r2SCAN run on cubic YMgCu4 intermetallic (F-43m, #216), (110) surface plane, top layer 2 Cu, then YMgCu2 finished: work function = 4.35 eV
r2SCAN run on ScAl3 (R-3m), (10-11) surface, ending in ScAl over Sc finished: work function = 3.64 eV
r2SCAN+rVV10 run on monoclinic Sc5AsTe5(001) (C2/m, #12), top layer Te, then Sc and Te finished: work function = 3.28 eV
r2SCAN run on orthorhombic YbNi intermetallic (Pnma, #62), (100) surface plane, top layer Yb, then Ni finished: work function = 2.49 eV
r2SCAN+rVV10 run on cubic La3Se4 (lanthanum selenide) (I-43d, #220), (100) surface plane, top layer a half layer of Se, then La finished: work function = 2.90 eV
r2SCAN run on Sr2Au3GaAl4 (P-4m2), (100) surface, ending in SrAuGaAl2 over SrAu2Al2 finished: work function = 3.79 eV
r2SCAN run on monoclinic Sr2PtGe (strontium platinum germanide) (P2_1/m, #11), (001) surface plane, top layer Sr, then Ge finished: work function = 1.94 eV
r2SCAN run on orthorhombic Sc4C2As(001) (Cmcm, #63), top layer ScAs, then Sc finished: work function = 3.66 eV